DFT results

* ZrCuGe(001) slab (Pnma, no. 62), 7.3 Å film: HSE (remark: doubtful: it includes the strain energy of another functional's geometry) surface energy 2.17 J/m²
* CoCu4Al5(100) slab (C2/m, no. 12), 15.0 Å film: GGA-PBEsol DOS near E_F (about ±0.2 eV) 0.411 states/eV per atom
* CrFe3Sb4 (P-3m1, no. 164): r²SCAN total magnetic moment per atom 0.93 μB per atom
* TiW3(0001) slab (R-3m, no. 166), 4.6 Å film: r²SCAN mean NN distance 2.504 Å, height difference between the highest and lowest nuclei in the film 3.602 Å, shortest nearest-neighbor distance 2.415 Å
* CdGa4O7 (C2/c): GGA-PBEsol calculated largest spacing between adjacent energy levels near the Fermi level 2.018 eV, calculated energy of the lowest unoccupied state relative to the highest occupied state 2.018 eV
* Cu2MoBr6 (R-3, no. 148), sheet, 2 layers: r2SCAN+rVV10 total magnetic moment per atom 0.22 μB per atom
* TiVO3(110) slab (P2_1/m, no. 11), 9.8 Å film: GGA-PBEsol work function 3.22 eV
* Nb3TeCl7 (P-3m1), sheet, 1 layer: rVV10 cleavage energy 0.31 J/m²
* kagome KV3Sb5, Si(Sb) center (3-fold site), 1 in 15: GGA-PBEsol energy of substitution 0.34 eV
* wurtzite ZnS (P63mc): HSE length of lattice vector a 3.834 Å, lattice parameter c 6.279 Å [expt.: a = 3.814, c = 6.258 Å (hexagonal)]
* BaCdOS, (11-20) film, about 8 Å thick (on the ordered crystal's own axes), with Sr for the outermost Ba: HSE conduction band minimum below the vacuum level 2.41 eV
* NiAgCu2In2 (P3m1), Cd substituting for Ag, 1 in 6: HSE energy of substitution -0.11 eV
* Ca3GaO (Pm-3m, no. 221), Ge(Ga) center, 1 in 8: r2SCAN-L (remark: doubtful) DOS near E_F (about ±0.4 eV) 0.515 states/eV per atom
* HfCuGe2 (P4/nmm), (101) surface, 10.4 Å film: HSE (remark: doubtful: it includes the strain energy of another functional's geometry) surface energy 1.73 J/m²
* MgTi2O4 spinel (Fd-3m, no. 227), Ni(Ti) center, 25% Ni: r²SCAN (remark: doubtful) ΔV/V (per-atom volumes) -0.468 %
* Bi2Se3 (P21/m), (100) surface, 21.7 Å film: HSE VBM depth below vacuum 6.00 eV